PBEsol run on Si diffusion along the coincidence-site-lattice interface between Mo(110) and Ti-terminated TiN(111), 14:13 supercell match, relative rotation 0.8°, with the strain (0.2% and -2.7%) applied to TiN (remark: the same calculation in r2SCAN missed its lab check; an idealized interface) finished: migration barrier of the pair of substitutional Si and a vacancy on Mo sites (along [-111]) = 1.26 eV, migration barrier of the pair of substitutional Si and a vacancy on Mo sites (along [1-12]) = 1.26 eV
r2SCAN run on Si diffusion along the Σ13 (510)[001] symmetric tilt grain boundary in bcc Mo (remark: this method missed its lab check) finished: migration barrier of the pair of substitutional Si and a vacancy on Mo sites (along [001]) = 1.97 eV, migration barrier of the pair of substitutional Si and a vacancy on Mo sites (along [1-50]) = 3.67 eV, migration barrier of the Si interstitial or interstitialcy (along [001]) = 2.57 eV